Simulation summary

When COOH(ads) on Ru(0001) precovered with cyclopentadienyl (Cp) groups at 1.9 per nm² (1.59 nm² of surface per periodic cell) is calculated with r²SCAN+rVV10//rev-vdW-DF2 (remark: the same calculation in rev-vdW-DF2 missed its lab check on clean surfaces; the clean surface's cell may differ in width), the weakening of adsorption relative to the clean surface (positive if weaker) is -0.10 eV.
We ran r²SCAN+rVV10 on antipolar orthorhombic (Pbca) HfO2 doped with 18.8 cat.% Dy, charge-compensated by oxygen vacancies on 4.69% of the O sites (0 GPa, Hf26Dy6O61 quasirandom supercell, single configuration) (remark: not checked against measurements; a more distorted form of the stress-free antipolar phase is lower) and found that its shortest axis of the pseudocubic unit cell is 5.074 Å, its intermediate pseudo-cubic cell parameter is 5.123 Å and its longest edge of the pseudocubic cell is 5.247 Å.
We ran RPBE//r²SCAN+rVV10 on the etch step (*Si)GeH2(OH) → *SiH + GeH(OH)(g) (GeH(OH) leaving) on slab of Si(111) whose top-layer atoms are each capped with one H (computational cell spanning 1.15 nm² in the surface plane) (remark: r2SCAN+rVV10 missed its lab check on barriers) and found that its E_act is 1.39 eV, its reverse barrier from the adsorbed products is 0.42 eV and its overall energy barrier (largest increase from any state to a subsequent one, including desorption) is 1.39 eV.
We ran r²SCAN+rVV10 on polar o-HfO2 with 6.25% of the cations replaced by Mg and 3.12% of the O sites left vacant as compensation ((111) film, εxx = εyy = +2%, single SQS cell (Hf30Mg2O62)) (remark: not checked against measurements) and found that its lattice parameter a is 5.252 Å, its b is 5.066 Å and its unit-cell dimension along the c axis is 5.073 Å.
When an O atom (bonded to 1 In, 1 Ga and 2 Zn; 3.07 Å from the defect) at interstitial H (charge -1; as H on metal; nearest metals Ga at 1.6 Å, Ga at 2.3 Å, Zn at 2.6 Å, Zn at 3.1 Å and Zn at 3.3 Å) in amorphous In-Ga-Zn oxide (In:Ga:Zn = 1:3:6) is calculated with LAK on r²SCAN geometries (remark: such values missed their lab check; a learned potential made the glass; usually not the lowest form at this charge; the sign means little, as η is near 1), the ¹⁷O quadrupolar coupling constant C_Q is -2.57 MHz.
When polar orthorhombic Hf0.5Zr0.5O2 (space group 29) with a cation-site Ti fraction of 6.25% (ε = +2% (biaxial), (111) film, Hf15Zr15Ti2O64 SQS supercell, uniform P reversal, oxygen moving across the cation planes via a Pbcm structure) is calculated with r²SCAN+rVV10 (remark: this method missed its lab check; real films switch at far lower fields), the intrinsic coercive field for forward switching, from the steepest slope of the energy path is 14.5 MV/cm and the Ec (intrinsic, max. path slope, backward) is 15.4 MV/cm.
We ran r²SCAN+rVV10 on one H2O molecule in Si28B24N54C8H10 model of amorphous SiBCN with 8 at.% hydrogen (site of lowest insertion energy in one supercell, nearest atom of the unperturbed glass 2.28 Å from its center, tightest contact O–Si 2.20 Å, thermal motion neglected) (remark: the glass is a bond-switching model; for the intact gas, which may also react with the glass) and found that its net Bader charge on the molecule is 0.01 e, its longest intramolecular bond length is 0.974 Å, its maximum displacement magnitude among the glass matrix atoms is 0.16 Å and its deformation energy of the glass is 0.28 eV.
We ran optB88-vdW//rev-vdW-DF2 on cyclic C(CH3)CH2CH2CH2CH adsorbed on the Ir(111) surface (remark: the same calculation in rev-vdW-DF2 missed its lab check on binding energies) and found that its ΔG_ads (harmonic approximation, 200 °C, 10 Pa) is -0.02 eV, its ΔG_ads (harmonic approximation, 300 °C, 10 Pa) is 0.27 eV and its ΔG_ads (harmonic approximation, 400 °C, 10 Pa) is 0.56 eV.
We ran r2SCAN on an In atom (bonded to 6 O at 2.10 to 2.55 Å) in non-crystalline In–Ga–Zn oxide with [In]:[Ga]:[Zn] = 5:1:6 (pristine, quenched model 1) (remark: such values missed their lab check, which had only other elements; a learned potential made the glass) and found that its ¹¹⁵In NQCC (C_Q) is -236 MHz and its EFG asymmetry parameter η is 0.57.
When lone titanium adatom on suspended monolayer 1H-MoS2 with one oxygen dopant replacing an S atom of the upper face is calculated with RPBE on r²SCAN+rVV10 geometries (remark: not checked against measurements; assumes that the spin changes freely), the through-sheet diffusion barrier from above, starting at the landing site is 2.86 eV and the Ea for penetration of the sheet from below, from the landing site is 1.99 eV.
When the surface reaction AlHI_ads → AlI_ads + H_ads on single-crystal Cu(111) is calculated with optB88-vdW//rev-vdW-DF2 (remark: this method puts whole depositions too far uphill; an adsorbate has partly split), the reaction energy E_rxn, non-interacting separate adsorbates is -0.01 eV.
When a free-standing (111) film of 5 cation layers cut from polar orthorhombic (Pca21) ZrO2 (polar axis c, with 2 × (O replaced by 2 F) on each face per 46 Å² cell) is calculated with PBEsol on r²SCAN+rVV10 geometries (remark: not checked against measurements; it may have no barrier to the lower form; only metastable), the difference in vacuum energy level, positively poled face minus negatively poled face is -1.18 eV.
When Al-site Bi in alpha-Al2O3 (neutral, 1e20 defects/cm³) is calculated with HSE06 (partly with r²SCAN force constants) + T-matrix and Boltzmann transport (remark: the same calculation in r2SCAN missed its lab check; may not be converged in the phonon mesh), the 300 K lattice thermal conductivity k⊥c is 23.0 W/(m·K) and the κph(300 K) along c is 24.0 W/(m·K).
When wz-Al0.67Sc0.33N with a cation-site In concentration of 12.5% (0 GPa, Al26Sc16In6N48 quasirandom supercell, single configuration) is calculated with r2SCAN (remark: the same calculation in HSE06 missed its lab check), the theoretical band gap (counting any defect levels) is 3.4 eV.
When wz-GaN with a cation-site In concentration of 8.33% ((0001) monodomain film, in-plane biaxial strain +2%, a single quasi-random Ga44In4N48 configuration) is calculated with r2SCAN (remark: not checked against measurements), the 33 component of the piezoelectric stress tensor e is 1.02 C m⁻², the 31 component of the piezoelectric stress tensor e is -0.23 C m⁻², the 15 component of the piezoelectric stress tensor e is -0.19 C m⁻² and the clamped-film piezoelectric coefficient e31,f is -0.50 C m⁻².
We ran r²SCAN+rVV10 on the band of the C-C stretch of CH3 bonded to C (mixed with the N-C stretch of CH3 bonded to N; one mode per cell) at the reacting site before the step O-H* + O-Hf(NEtMe)3* → (O)2Hf(NEtMe)2* + HNEtMe (earlier: Hf(NEtMe)4 binds at O-H and loses NEtMe as HNEtMe) on a-SiO2 terminated by OH at an areal density of 4.1 nm⁻² (cell covering 1.5 square nanometres) (remark: such values missed their lab check in r2SCAN+rVV10; one small patch, and a learned potential made the glass) and found that its harmonic wavenumber is 1037 1/cm.